{"compound": "B₈N₃P₄As", "space_group": "Pmm2", "system": "Ge substituting for B (Ge_B) (site 1 of 6), 1 in 32", "method": "AM05", "net spin magnetisation per cell [Bohr magnetons]": 0.926, "maximum atom-resolved spin moment [Bohr magnetons]": 0.207}
{"compound": "HfZrTa₂Si₂", "system": "thin (100)-oriented layer, about 8 Å thick, with V for the outermost Ta", "method": "PBEsol", "workfunction [eV]": 4.20}
{"compound": "Sr₂MoAlO₆", "space_group": "Fm-3m", "system": "neutral vacancy on the Al sublattice (V_Al), 40-atom cell", "method": "TM", "D(E) averaged from about 0.4 eV below to about 0.4 eV above EF [states/eV per atom]": 0.164, "near-EF spin polarization [%]": 29.85, "net spin magnetisation per cell [Bohr magnetons]": 0.801, "maximum atom-resolved spin moment [Bohr magnetons]": 0.280}
{"compound": "MgW₄Ir₅", "space_group": "P4/mmm", "system": "(1 1 0) surface plane, 3.9 Å film", "method": "HISS", "remark": "doubtful: it includes the strain energy of another functional's geometry", "specific surface energy [J/m²]": 3.47}